third transition state in the aqueous cleavage of the Ge-O bond of Ge(GeH3)(OH)2-OGeH3 (a cluster model of germanium's native oxide) by H2O2 (keeping its O-O bond), 3 further explicit waters, etchant at 1 mol/L, associative path; at this point: Ge-O breaks by B3LYP-D4/C-PCM => length of the Ge–O bond to the leaving group 2.658 angstrom, magnitude of the imaginary frequency ν‡ 63 cm⁻¹
the first intermediate in the aqueous cleavage of the Ge-O bond of Ge(OGeH3)2(OH)-OGeH3 (a cluster model of GeO2) by HF2⁻, 3 further explicit waters, etchant at 1 mol/L, associative path; at this point: adduct by B3LYP-D4/C-PCM => length of the Ge–O bond to the leaving group 1.899 angstrom, new Ge–F bond length 1.913 angstrom, new bond–leaving group bond angle 177 deg